Calculated properties

LiInO (No. 123), +1.5% isotropic strain within the (001) plane / PBEsol / average DOS within approximately ±0.2 eV of the Fermi level: 0.160 states/eV per atom / total energy per atom referenced to zero strain: 2.320 meV/atom / average in-plane stress (tensile positive): 2.153 GPa